First-principles data

Ta2NbC3 in Immm
functional: r²SCAN
volume: 11.2 Å³/atom

PtCr2O6 in P42/mnm
functional: r²SCAN
energy of formation: -1.67 eV/atom

NiAuAl in P4/nmm
functional: r2SCAN+rVV10
net moment: 0.00 μB/atom

PbCd7Cl12F6 in P312
functional: HSE06+D3
computed band gap: 3.00 eV

HfSeS in P-3m1
functional: QSGW with the vertex
band gap by QSGW with the vertex: 1.45 eV
least direct gap by QSGW with the vertex: 2.31 eV

Mg4Hf7N12 in C2
functional: HSE
computed band gap: 1.37 eV

VWC2 in P63/mmc, (10-12) face
functional: r²SCAN
work function: 4.26 eV

cadmium silicon phosphide (CdSiP2) in Pca21, (110) face
functional: r2SCAN+rVV10
surface energy: 0.90 J/m2

Sc2Hf3B2C4 in P63/mmc
functional: r²SCAN
volume: 11.9 Å³/atom

Th3As in Pbcm
functional: r²SCAN
shear modulus: 30 GPa
Young's modulus: 79 GPa

Sr23HgZr4O32 in Cmmm, (110) surface
functional: r²SCAN
surface energy: 0.65 J/m2

Ga2Ge2SeS in R3m, (11-20) face
functional: r2SCAN+rVV10
surface energy: 0.86 J/m2

G-phase Ti6Co7Al16, (311) face
functional: r²SCAN
surface energy: 2.16 J/m2

TiPt5Al in P4/mmm
functional: r²SCAN
volume: 15.5 Å³/atom

Be5Se3F10 in R-3
functional: HSE
energy of formation: -2.82 eV/atom

Li3VO4 in Pmn21, (230) surface
functional: GGA-PBEsol
surface energy: 0.49 J/m2